* tetragonal Zr4VCN4(110) surface (space group I4mm), 9.0 Å film: r2SCAN+rVV10 work function Φ 2.5 eV
* monoclinic ordered Hg0.2Zn0.3Cd0.5S0.4Se0.6 (space group Cm): DFT-r2SCAN average nearest-neighbor distance around Zn (CN = 4) 2.439 Å, average nearest-neighbor distance around Cd (CN = 4) 2.617 Å